Calculated properties

(0001) LaF3, ligand transfer F* + Al(CH3)2(OCH3) → OCH3* + AlF(CH3)2, which hands OCH3 to a top La atom (originally bonded to 9 F), 1.33 nm² surface cell by r²SCAN+rVV10 (remark: other bonds change too) => interatomic O-La distance in the activated complex (bond made by the reaction) 2.20 Å, interatomic Al-F distance in the activated complex (bond made by the reaction) 1.85 Å, r(Al-O) at the TS, bond broken 2.71 Å, F–La distance at the saddle point, shorter of two bonds broken by the reaction 2.62 Å, F-La interatomic distance at the saddle point, longer of two bonds the reaction breaks 2.63 Å, ω_imag at the TS, lower bound on its absolute value 114 1/cm